Compound  Space group  System  Method  Remark  Result
β-silicon nitride  P63/m  Pt(i), charge +1, spin 1/2, about Ci symmetry, nucleus: Si with 4 N at 1.73 to 1.74 Å, 5.65 Å from the atom with the most spin, mean of 2 alike  hybrid DFT (HSE06)  the isotropic part lacks core polarization  eigenvalue of A(²⁹Si) closest to zero -0.34 MHz; median-magnitude eigenvalue of A(²⁹Si) -0.41 MHz; largest-magnitude principal component of A(²⁹Si) -0.91 MHz
AlCl3 adsorption on the bare tetragonal-phase SrTiO3(001) slab, SrO termination  -  0.83 intact molecules per nm²  r2SCAN+rVV10  the real surface's reconstruction is left out  net QTAIM charge of the adsorbate -0.06 e; change in vacuum level on adsorption 1.51 eV
V_O defect in a stack of m-HfO2(010) sandwiched between TiN(001) electrodes, with added O at an areal density of 3.7 nm⁻²  -  monoclinic HfO2 region, 10.0 Å away from the last atomic plane of the electrode at interface 1, bonded to 3×Hf, 9.4×10¹³ cm⁻²  hybrid DFT (HSE06)  one site in one model; includes a wider rearrangement of the stack; not checked against measurements  defect formation energy for electrons exchanged with the electrode Fermi level, with respect to O2 molecules 6.25 eV; E_scav of this O onto an interior N site of the electrode, that N pushed towards or into the interface (negative = favourable) 7.28 eV; energy cost of moving oxygen from this site into an existing nitrogen vacancy in the electrode (negative when favourable) 2.45 eV; O transfer energy from this site to the nearer interface (negative = favourable) 4.10 eV
gaseous Mo(CO)3(PH3)⁻  -  doublet, anion of: tricarbonyl(phosphine)molybdenum  ωB97X-D3(BJ)  -  shortest Mo–C bond length (central atom to ligand) 1.906 Å; longest center-to-ligand Mo–C distance 1.990 Å; distance between the molybdenum and phosphorus atoms 2.410 Å; smallest angle subtended at molybdenum by two bonded carbon atoms 84 deg; widest C–Mo–C angle 92 deg; smallest C–Mo–P valence angle 91 deg
wurtzite-structure AlN with 4.17% of its cation sites occupied by Er  -  no applied stress, one quasirandom Al46Er2N48 supercell, single-domain homogeneous reversal by way of the h-BN-type structure  HSE06 on r2SCAN+rVV10 geometries  not checked against measurements  energy barrier to polarisation reversal, ΔEb 221.2 meV per formula unit
freestanding (10-10)-oriented film of wurtzite AlN (P63mc, 6 cation layers thick)  -  under -2% biaxial strain, clean surfaces  r2SCAN+rVV10  not checked against measurements  average bond length in cation layer 1 from the surface (averaged over both surfaces) 1.827 Å; average bond length in cation layer 2 from the surface (averaged over both surfaces) 1.871 Å; average bond length in cation layer 3 from the surface (averaged over both surfaces) 1.871 Å
a free-standing (110) film of 6 cation layers cut from tetragonal (P42/nmc) HfO2  -  indexed on a 3.6 × 3.6 × 5.2 Å cell, 1×2 cell, bare, held to its symmetry  r2SCAN+rVV10  not checked against measurements; keeps its phase only while its symmetry is held; the k-mesh can miss a band edge  VBM depth below the mean vacuum level of the two faces 8.10 eV; mean electron affinity of the two faces 3.85 eV; calculated bandgap energy (counting any surface states) 4.25 eV
In-site-doped In2O3 (Ia-3) with [Si]/([Si] + [In]) = 3.12% (9.5×10²⁰ cm⁻³)  -  periodically repeated neutral dopants, site with 6 O neighbors and point symmetry -3, r2SCAN lattice constants of the pristine host, no SOC  HSE06 on r2SCAN geometries  not checked against measurements; another form is close in energy, and other methods may prefer it  rigid-band Fermi level above the CBM of the pristine host at the same electron density 1.201 eV; rigid-band DOS at EF of the host at the same n-type carrier concentration 1.5e+21 per eV per cm³
gallium arsenide (GaAs)  F-43m  (110) cleavage through a layer of interstitial H, 8.8 H/nm² (2 per primitive 2D cell) in the cleavage plane, charge-neutral cell, interlayer spacing of 2.00 Å at the cut, both faces terminated by Ga and As  PBEsol on rescaled r2SCAN geometries  not checked against measurements; the guests' form in the crystal is probably only metastable  E_seg per H atom (bulk → relaxed cleavage surface, negative values weaken cohesion) -0.54 eV; relative change in relaxed work of separation with respect to the pure crystal -55.3 %; relaxed cleavage energy (sum over both faces) 0.617 J m⁻²
the gas-phase reaction Sn(Me-amd)2 → Sn(Me-amd) + Me-amd  -  Me-amd: N,N'-dimethylacetamidinato  ωB97M(2)//PBE0-D3(BJ)  not checked against measurements  bond-breaking enthalpy at 298 K 309.4 kJ/mol
reaction MoO2(acac)2* + O* → MoO2(acac)* + CH3C(O)2CHC(CH3)O* on Mo(111)  -  acac: acetylacetonate  rev-vdW-DF2  this method puts whole depositions too far uphill  surface reaction energy ΔE, each adsorbate in its own cell -0.64 eV
B19 AuCd  -  (011) single crystal, in-plane transport perpendicular to [100], fully diffuse surface scattering (p = 0)  r2SCAN + a Boltzmann size-effect model  not checked against measurements; its bulk resistivity comes from a calculation that missed its lab check  electrical resistivity as a 5 nm thin film at 295 K 15.4 μΩ cm; electrical resistivity as a 10 nm thin film at 295 K 11.9 μΩ cm; electrical resistivity as a 20 nm thin film at 295 K 10.1 μΩ cm
Cu in place of one Al atom 4.0 Å below the Al-terminated Al3Ta(110) surface  -  -  r2SCAN+rVV10 on rescaled rev-vdW-DF2 geometries  the same calculation in rev-vdW-DF2 missed its lab check on pure metals  reaction energy ΔE for host + Cu(s) → Cu-substituted host + Al(s) 0.78 eV
otherwise hydrogen-saturated 2×1 silicon (001) surface  -  gain peak (mostly the Ge-H stretch of GeH bonded to Ge and two Si) in the infrared difference spectrum (after less before, reacting groups only, field normal to the surface, 20 cm-1 line width) of the step SiH4(g) → SiH3* + H* (at the two atoms of one dimer (bare Ge and bare Ge)), 2.4 nm² supercell  r2SCAN+rVV10  the product may have lower forms  ω_harm 2059 1/cm
carbon (C)  Fd-3m  Si(i), net charge: -1, unpaired electrons: 1  hybrid DFT (HSE06)  from a small supercell, whose images affect the defect strongly  Si self-force constant along the softest principal axis 47.3 eV/Å²; intermediate principal value of the onsite force-constant tensor Φii of the silicon atom 49.2 eV/Å²; maximum principal value of the onsite force-constant tensor Φii of the silicon atom 74.2 eV/Å²
surface dissociation step CCHCHCHCHC(ad) → 2 CHCHC(ad) on iridium(111)  -  -  RPBE//rev-vdW-DF2  not checked against measurements  surface reaction energy ΔE, each adsorbate in its own cell 0.53 eV
cubic yttrium oxide  -  Va(Y), charge -2, spin 1/2, on the Y site with 6 O at a mean 2.28 Å, about C1 symmetry, nucleus: Y with 6 O at 2.23 to 2.32 Å, 2.3 Å from the atom with the most spin  DD-PBE0 on HSE06 geometries  this charge is never the stable one; the isotropic part lacks core polarization  ⁸⁹Y isotropic hyperfine coupling constant 6.55 MHz; ⁸⁹Y dipolar hyperfine coupling constant T (A∥ = A_iso + 2T) -0.42 MHz
OH⁻-induced splitting of the Ti–O bond in a water-solvated titanium silicate cluster (Ti(OH)3-OSi(OH)3)  -  extra explicit H2O: 3, etchant: 1 mol/L, reaction type: hydrolysis  ωB97M-V/SMD//B3LYP-D4  this method missed its lab check; the vibrations don't confirm a saddle; includes the metal's uptake of water; the metal may hold too few waters; forms with a further bridge, which can be much lower, were left out  TS electronic energy relative to free reactants (Ti-O bond breaking) -108.6 kJ/mol
aqueous half-reaction [SnF4(OH)2]²⁻ + 2 H⁺ + 2 e⁻ ⇌ [SnF4]²⁻ + 2 H2O  -  -  DLPNO-CCSD(T)/CBS//B3LYP-D4 plus ωB97M-V/SMD solvation with no outer waters  the same calculation in ωB97M-V/SMD missed its lab check; the method's mean absolute error on like measurements is 0.29 V  standard redox potential (vs. SHE) -0.17 V
gaseous Al(CH3C(CH3)O)(CH3)2  -  -  ωB97M-V//ωB97X-D3(BJ)  -  ground-state spin multiplicity (2S+1) 2
bare TiN(100) versus amorphous SiO2 with 4.1 OH per nm²  -  initial uptake of trimethylindium after the inhibitor (dimethylamino)trimethylsilane (100 Pa; a full layer wherever it stays), precursor gas at 10 Pa  transition-state theory on r2SCAN+rVV10 (no better than guessing on published processes)  this method missed its lab check on sticking probabilities; first steps on ideal surfaces, not a film's selectivity; one patch of a glass that a learned potential made; the limits are for a further step that takes 1 s or no time; the slab has a lower form; this approach missed its lab check on selectivity; uptake on SiO2 may be too high  lower bound on log₁₀(r_TiN(100)/r_SiO2) at 150 °C 9.8; lower bound on log₁₀(r_TiN(100)/r_SiO2) at 250 °C 5.7; log10(r_TiN(100)/r_SiO2) upper bound (150 °C) 14.0; log10(r_TiN(100)/r_SiO2) upper bound (250 °C) 12.6
aqueous conversion of [Cu(CN)2(H2O)2]⁻ (roughly seesaw, singlet, ligand bound by 2 C) to [Cu(CN)2]⁻ (linear, singlet, ligand bound by 2 C)  -  balanced by liquid water; ligand, in any protonation state: cyanide  LC-ωPBE-D3(BJ)/SMD//B3LYP-D4 with no outer waters  not checked against measurements  standard-state Gibbs free energy change (25 °C) -21.0 kJ/mol
isolated system of one neutral vanadium atom and one neutral rhodium atom  -  head-on approach along the lowest potential curve found, at the stated c.m. energy  scalar-relativistic CCSD(T)  not checked against measurements  minimum approach distance at an energy of 30 eV 1.223 Å; minimum approach distance at an energy of 100 eV 1.006 Å; minimum approach distance at an energy of 300 eV 0.800 Å; minimum approach distance at an energy of 3000 eV 0.4116 Å
sub-stoichiometric tetragonal Hf0.5Zr0.5O2 (P42/nmc) with 1.56% uncompensated vacancies on O sites  -  in-plane lattice fixed to the polar phase's (111) plane at +2% biaxial strain, most stable orientation of this phase, one Hf16Zr16O63 special quasirandom structure  DFT-PBEsol  the same calculation in r2SCAN+rVV10 missed its lab check; the tetragonal cell is distorted, and is tetragonal only on average  one third of the trace of the static dielectric tensor at fixed strain 38.5; strain-clamped static relative permittivity normal to the film, c axis at about 55° to the normal 30.0; minimum principal value of the static relative permittivity tensor at fixed strain 18.7; middle eigenvalue of the static dielectric tensor at fixed strain 37.5; maximum principal value of the clamped static dielectric tensor (constant strain) 59.3
the reaction SiClOC(CH3)(CHC(CH3)(O))* → SiOC(CH3)(CHC(CH3)(O))* + Cl* on Ni/Si-terminated NiSi(010) (axes b < a < c)  -  -  harmonic transition-state theory on r2SCAN+rVV10//rev-vdW-DF2  the same calculation in rev-vdW-DF2 missed its lab check on barriers  log10 of the forward rate constant in s⁻¹ at 200 °C 5.3; log10 of the forward rate constant in s⁻¹ at 300 °C 6.7; log10 of the forward rate constant in s⁻¹ at 400 °C 7.7; log10 of the reverse rate constant in s⁻¹ at 300 °C, per site at unit coverages 8.3
the reaction HCN* → CN* + H* on Al-terminated γ-TiAl(110)  -  -  rev-vdW-DF2  this method missed its lab check  activation barrier relative to the adsorbed reactant 1.00 eV; ETS − E(gas-phase reactant) -1.53 eV
C16 Zr2Rh  -  r2SCAN-relaxed structure  r2SCAN with spin–orbit coupling + Boltzmann transport with a constant mean free path  not checked against measurements; the lattice has imaginary phonons at 295 K in one or more functionals  transverse Lorentz-force magnetoresistance Δρ/ρ (mean over three axes, B × MFP = 100 T nm) 2.0 %; transverse Lorentz-force magnetoresistance Δρ/ρ (mean over three axes, B × MFP = 1000 T nm) 57 %; orbital Δρ/ρ (B ∥ I, three-axis average, Bℓ = 100 T nm) 0.95 %; orbital Δρ/ρ (B ∥ I, three-axis average, Bℓ = 1000 T nm) 22 %
InGaZnO4 in the amorphous phase  -  12 non-hydroxyl O atoms (those within 4 Å of the defect) at interstitial H (charge +1; as a hydroxyl; nearest metals Ga at 2.5 Å, Zn at 2.5 Å, Zn at 2.7 Å, Ga at 2.7 Å and Ga at 2.8 Å)  DFT (r2SCAN)  not checked against measurements; a learned potential made the glass; includes a lasting rearrangement of the glass; without the cell's charged background, about 0.2 eV higher per unit of positive charge  mean O 1s binding energy shift in the initial-state approximation, relative to the same atoms without the defect 0.15 eV
clean Cu(111) surface  -  reaction Hf(NMe2)4 → C8H23HfN4* + H* (by C-H scission; Hf(NMe2)4 = tetrakis(dimethylamido)hafnium) at a full inhibitor layer of 3-hexyne (bound by hexyne → C6H9* + ½ H2; 2.7 per nm²), cell footprint 1.48 nm², gas pressure set to 10 Pa  transition-state theory on optB88-vdW//r2SCAN+rVV10  not checked against measurements; an unconfirmed saddle; the inhibitors move aside, over an unknown barrier; with estimated vibrations  Arrhenius activation energy of the reaction from the adsorbed state at 250 °C 1.50 eV; log10 k_fwd (k_fwd in s⁻¹, adsorbed reactant) at 250 °C -4.6; log10 of the reaction probability at 250 °C -16.7
clean Ru(10-10) surface  -  H2 adsorbed, cell footprint 0.92 nm², gas pressure set to 10 Pa  transition-state theory on r2SCAN+rVV10  r2SCAN+rVV10's magnetism here may be an artefact; the adsorbed molecule has a nearly broken bond  log10(θ) at adsorption-desorption equilibrium for the intact molecule, 250 °C, reactions ignored -2.7
cubic boron arsenide  F-43m  Va(B), N↑ − N↓ equivalent to 2 μB at q = -1 and 1 μB at q = -2  HISS  the spin is unsure; such values missed their lab check  classical (Franck-Condon) emission energy for radiative electron capture at charge -1 0.67 eV; vertical defect-to-conduction-band transition energy, initial charge -2 0.96 eV; vertical PL energy, valence band hole captured by the defect at q = -2 1.19 eV; E_abs for hole photoemission to the valence band from q = -1 (vertical) 1.48 eV
cobalt monosilicide (CoSi)  P213  unsupported 0.66-nm-thick nanosheet with (100) faces, made, 12 at. layers, each face Co/Si-term. and cut 0.87 Å above next Co/Si layer, ordered O(ads) on top face, 5.2 at./nm², T = 300 K, I ∥ lower-conductance in-plane <100>  RPBE on rescaled r2SCAN geometries  not checked against measurements  conductance per unit width in the ballistic limit 1.56 G₀/nm; ballistic conductance per unit cross-sectional area 0.181 ×10¹⁵ S/m²; conductance per unit cross section relative to bulk in the ballistic limit 2.40; (σ/τ)/(σ/τ)_bulk at equal constant τ 2.04; relative contribution of the majority spin channel to the total ballistic conductance 76 %